We ran PBEsol on Rb5K3Th2Se8 in P1 and found that its volume is 38 Å³/atom.
We ran r2SCAN on a (010)-oriented surface of ReFeP in Pnma, #62 (film 3.7 angstroms in thickness) and found that its density of states within about 0.2 eV of the Fermi level is 0.796 states/eV per atom, its spin polarisation near the Fermi level is 2.26 % and its largest spin moment on one atom is 2.931 μB.
When AuHgS in C2/m, #12 is calculated with r2SCAN, the mean electron effective mass is 0.23 m_e.
When MgGa$_{12}$ in Im$\bar{3}$, #204 is calculated with r2SCAN, the lowest optical phonon at the zone centre (negative if imaginary) is 35.60 cm⁻¹.
We ran r2SCAN+rVV10 on the Pb$_\text{Al}$ defect in Ti$_2$Co$_4$GaAl in P4/mmm, #123 (1 of 4 replaced) and found that its density of states within about 0.4 eV of the Fermi level is 0.359 states/eV per atom, its spin polarisation near the Fermi level is 66.40 %, its net spin moment of the cell is 9.038 μB and its largest spin moment on one atom is 0.992 μB.
When a neutral F vacancy (2-fold site) in PdHF6 in C2/m (32-atom cell) is calculated with HSEsol, the density of states within about 0.4 eV of the Fermi level is 0.257 states/eV per atom.
We ran MS0 on a neutral Ga-on-Sb antisite in Ti7Nb3Ga3Sb3 in P-62m (32-atom cell, from the pure elements) (remark: doubtful: it includes the strain energy of another functional's geometry) and found that its formation energy is 0.1 eV.
We ran PET-OMat-S (machine-learned potential) on a (0001)-oriented surface of RuRh$_3$ in P6$_3$/mmc, #194 (film 6.5 angstroms in thickness) and found that its surface energy is 2.2 J/m2.
We ran MACE-MPA-0 (machine-learned potential) on a (11$\bar{2}$0)-oriented surface of Sn$_3$Ge$_4$C in P3m1, #156 (film 6.1 angstroms in thickness) and found that its surface energy is 0.4 J/m2.
When the (101) surface of CdSe in P42/mnm (11.2 Å film) is calculated with HSE06, the surface energy is 0.3 J/m2.
We ran PBEsol+DMFT on VIr$_5$ in Amm2, #38 and found that its largest lasting moment of a d shell in the paramagnet is 0.120 μB, its largest instantaneous moment of a d shell is 1.831 μB and its mass enhancement of the quasiparticles is 1.038.
We ran r2SCAN-L on the Ti$_\text{Hf}$ defect in ScHfPt$_4$In$_2$ in P$\bar{6}$m2, #187 (1 of 4 replaced) and found that its density of states within about 0.4 eV of the Fermi level is 0.536 states/eV per atom.
We ran PBEsol on a (100)-oriented surface of Co$_2$Pt$_5$Ni$_3$ in C2/m, #12 (film 12.2 angstroms in thickness) and found that its work function is 5.0 eV.
When MgLaRhGe2 in I-4m2 is calculated with r2SCAN, the density of states within about 0.2 eV of the Fermi level is 0.393 states/eV per atom.
When the Ti$_\text{Sc}$ defect (12-fold site) in Sc$_6$Sn$_2$Si in P31m, #157 (1 of 18 replaced) is calculated with PBEsol, the substitution energy is 0.3 eV.
When Rh substituting for Ta in Ta2O5 in Pmmn (25% Rh) is calculated with PBEsol (remark: doubtful), the net spin moment of the cell is 0.111 μB and the largest spin moment on one atom is 0.089 μB.
We ran HSE06 on the (11-20) surface of FeIr2 in P-3m1 (5.3 Å film) and found that its net magnetic moment is 1.5 μB/atom.
We ran rev-vdW-DF2 on Ta$_2$RuCoNi$_4$ in Cmmm, #65 (remark: doubtful: it includes the strain energy of another functional's geometry) and found that its formation energy is -0.3 eV/atom.
We ran HSE06 on a (100)-oriented surface of Pt$_4$In in I4/m, #87 (film 12.5 angstroms in thickness) and found that its work function is 5.0 eV.
We ran r2SCAN on the Cl$_\text{S}$ defect (4-fold site) in LaScNiS$_3$ in P2$_1$/m, #11 (1 of 12 replaced) and found that its lattice constant a is 7.794 Å, its lattice constant b is 3.813 Å, its lattice constant c is 8.322 Å, its mean distance from the doped site to its 4 nearest neighbours is 2.957 Å and its change in volume per atom is 1.288 %.
When a neutral Si-on-S antisite (site 1 of 3) in Eu2SiS4 in P21/m (28-atom cell) is calculated with PBEsol, the mean outward shift of the defect site's first shell of neighbours is -0.042 Å and the largest shift of a host atom is 0.173 Å.
We ran r2SCAN on a neutral Co vacancy in MoIr2Co in Cmcm (32-atom cell, from the pure elements) (remark: doubtful: a missing or small moment may come from starting with too little spin, or none) and found that its formation energy is 1.7 eV.
We ran r2SCAN on a (001)-oriented surface of NiBiSe in P2$_1$3, #198 (film 9.2 angstroms in thickness) and found that its density of states within about 0.2 eV of the Fermi level is 0.513 states/eV per atom.
When a (10$\bar{1}$0)-oriented surface of HfTiGe in P$\bar{6}$2m, #189 (film 6.1 angstroms in thickness) is calculated with PBEsol, the calculated band gap is 0.0 eV.